When MnGa2SbO8 (space group Cmmm) is calculated with HSE03, the highest spin magnetic moment among all atomic sites is 2.664 Bohr magnetons.

When α-manganese molybdate is calculated with r2SCAN (remark: not the ground state), the highest spin magnetic moment among all atomic sites is 4.269 Bohr magnetons.

We ran PBEsol on a F-for-Si substitution (site 1 of 3) in orthorhombic barium disilicide (space group Pnma) (3.12% F) (remark: doubtful: the result may have an error that comes from the set-up or the analysis) and found that its highest spin magnetic moment among all atomic sites is 0.092 Bohr magnetons.

When YMnAlS4 (space group Imma) is calculated with r2SCAN (remark: not the ground state), the highest spin magnetic moment among all atomic sites is 4.504 Bohr magnetons.

We ran HSE06 on the (110) surface of Ga2V2O7 (space group C2/m) (4.9 Å film) and found that its highest spin magnetic moment among all atomic sites is 0.793 Bohr magnetons.

We ran PBEsol on the neutral H vacancy (next to 9 H and 3 Lu) in trigonal lutetium trihydride (24-atom cell) and found that its highest spin magnetic moment among all atomic sites is 0.053 Bohr magnetons.

When Cd4MnSe4Te (space group I-4) is calculated with vdW-DF2, the highest spin magnetic moment among all atomic sites is 4.213 Bohr magnetons.

When the (110) surface plane of Hf2FePtSb2 (hafnium iron platinum antimonide) (space group I-42d) (6.6 Å film) is calculated with PBEsol+SOC, the highest spin magnetic moment among all atomic sites is 1.082 Bohr magnetons and the largest single-atom μ_orb (magnitude) is 0.040 Bohr magnetons.

When Ti3CrN4 (titanium chromium nitride) (space group Pmmm) is calculated with HISS, the highest spin magnetic moment among all atomic sites is 2.423 Bohr magnetons.

When NaCl-type uranium arsenide is calculated with r2SCAN+SOC (remark: doubtful: the cells may be in different spin or electronic states, so their differences needn't come from the stated change), the highest spin magnetic moment among all atomic sites is 2.165 Bohr magnetons and the largest single-atom μ_orb (magnitude) is 1.639 Bohr magnetons. In experiments on it, the ordered moment is 2.2 μB (NaCl type, for U, low-temperature f1A magnetic phase, neutron diffraction).

When double perovskite Sr2InReO6 is calculated with r2SCAN, the highest spin magnetic moment among all atomic sites is 1.093 Bohr magnetons.

When the (11-20) surface plane of Mn2SnF6 (manganese tin fluoride) (space group P-31m) (11.1 Å film) is calculated with r2SCAN, the highest spin magnetic moment among all atomic sites is 4.386 Bohr magnetons.

When the (010) surface plane of LaNiO3 (lanthanum nickel oxide) (space group C2/c) (8.2 Å film) is calculated with HISS, the highest spin magnetic moment among all atomic sites is 1.092 Bohr magnetons.

We ran vdW-DF-cx on the (11-20) surface of RbFeO6I (space group P312) (10.1 Å film) and found that its highest spin magnetic moment among all atomic sites is 3.038 Bohr magnetons.

When a neutral P vacancy (site 3 of 5) in In7GaP5As3 (space group P3m1) (48-atom cell) is calculated with M05, the highest spin magnetic moment among all atomic sites is 0.076 Bohr magnetons.

When the (110) surface plane of Mn2Fe3Pt2Ni3 intermetallic (space group P4mm) (5.5 Å film) is calculated with HSE06 (remark: not the ground state), the highest spin magnetic moment among all atomic sites is 4.584 Bohr magnetons.

We ran rVV10 on an isolated sheet of MnS2O6F2 (manganese(II) fluorosulfate) (space group P-3) (2 layers) and found that its highest spin magnetic moment among all atomic sites is 4.364 Bohr magnetons.

We ran HLE17 on the (010) surface plane of SrVO3 (strontium vanadium oxide) (space group P2_1/m) (4.0 Å film) and found that its highest spin magnetic moment among all atomic sites is 1.051 Bohr magnetons.

We ran HSEsol on the (11-20) surface plane of FrOsF6 (francium osmium fluoride) (space group R-3) (12.1 Å film) and found that its highest spin magnetic moment among all atomic sites is 2.332 Bohr magnetons.

We ran HISS on the (001) surface plane of Ru2Co3 intermetallic (space group Immm) (12.6 Å film) and found that its highest spin magnetic moment among all atomic sites is 2.368 Bohr magnetons.

When a thin film exposing the (100) face of CeCoGe3 (cerium cobalt germanide) (about 11 Å thick, with Y for the outermost Ce) is calculated with SOGGA, the highest spin magnetic moment among all atomic sites is 0.264 Bohr magnetons.

We ran HISS on LaYMo2O8 (lanthanum yttrium molybdenum oxide) (space group I-4m2) and found that its highest spin magnetic moment among all atomic sites is 0.547 Bohr magnetons.

When FeCuBi2O6 (iron copper bismuth oxide) (space group R3) is calculated with r2SCAN (remark: not the ground state; doubtful), the highest spin magnetic moment among all atomic sites is 3.633 Bohr magnetons.

When HfTiI6 (space group P-31m) is calculated with HSE06 (remark: doubtful: the cells may differ in a second way, such as a distortion that only some of them made, so their differences needn't come from the stated change), the highest spin magnetic moment among all atomic sites is 0.711 Bohr magnetons.